DFT results

| Crystal | Space group | System | Theory | Remark | Result |
|---|---|---|---|---|---|
| Y₃Al₅O₁₂ garnet | - | La incorporated on the Y sublattice (La_Y) | r2SCAN | - | Bader charge of the La atom in charge state 0 2.14 e; Bader charge of the La atom in charge state -1 1.99 e |
| monoclinic (P21/c) HfO2 | - | clamped to the polar phase's (111) plane at +2% biaxial strain, in its own lowest orientation | r2SCAN+rVV10 | - | effective coordination number of Hf 6.7; average length of bonds to Hf 2.124 Å; effective coordination number of O 3.4; average length of bonds to O 2.122 Å |
| β-Si₃N₄(0001) terminated with 6.0 NH₂ and 6.0 NH groups per nm² | - | reaction N-SiCl3* + N2H4 → N-SiCl2(NHNH2)* + HCl (co-reactant's ligand exchange; following N-H* + SiCl4 → N-SiCl3* + HCl; the grafted Si is bonded to one NH of the surface), 1.50 nm² supercell | rev-vdW-DF2//r2SCAN+rVV10 | r2SCAN+rVV10 missed its lab check on barriers | E_a (relative to the adsorbed state) 0.69 eV; ΔE_TS with reactants at infinite separation as reference 0.07 eV |
| the gas-phase dissociative electron attachment e⁻ + TeO2Br → TeO2⁻ + Br | - | - | B2GP-PLYP-D3(BJ)//ωB97X-D3(BJ) | not checked against measurements | thermochemical threshold at 0 K -1.60 eV |
| tetragonal CuAl₂ | I4/mcm, #140 | suspended (110)-oriented film, 0.71 nm in thickness,, 7-atomic-layer slab, Al-terminated on both sides, unrelaxed spacing of 0.77 Å to the subsurface Cu layer | r2SCAN | this method missed its lab check on elements' work functions | work function Φ 4.55 eV |
| zircon-type ZrSiO₄ | - | Si monovacancy (V_Si), charge -1, spin 1/2, about C1 symmetry, nucleus: Zr with 8 O at 2.10 to 2.28 Å, 3.1 Å from the atom with the most spin | HSE06 | the state is in doubt; the isotropic part is numerically unsure by about 3 MHz; the isotropic part lacks core polarization | ⁹¹Zr Fermi contact term A_iso 3.31 MHz |
| PF₂* → PF* + F* on Al/Ni-terminated NiAl(110) | - | - | rev-vdW-DF2 | this method missed its lab check | activation energy (E_a) relative to the adsorbed reactant state 0.08 eV |
| CH3CHC(O)CHCHCCH adsorbed on Mo(110) | - | - | r2SCAN+rVV10//rev-vdW-DF2 | the same calculation in rev-vdW-DF2 missed its lab check | E_form (ref. CH₄(g), H₂O(g), H₂(g)) 4.81 eV |